First-principles data

Formula, Space group, Method, Surface energy [J/m²]
CuAl3PN5(105) surface, "P-42_1m, #113", r²SCAN, 2.47